First-principles data

* 4H-SiC in P63mc, Ru on Si's site, on the hexagonal site of Si, net spin 1 μB at charge +1 and 0 μB at charge 0: DFT-r2SCAN (remark: such values missed their lab check) relaxation energy (charge +1, from the geometry of charge 0) 0.22 eV, Huang Rhys factor (charge +1, from the geometry of charge 0) 2.7, effective phonon energy (charge +1, along the +1/0 configuration coordinate) 69 meV, relaxation energy (charge 0, from the geometry of charge +1) 0.22 eV, Huang Rhys factor (charge 0, from the geometry of charge +1) 2.7, effective phonon energy (charge 0, along the +1/0 configuration coordinate) 71 meV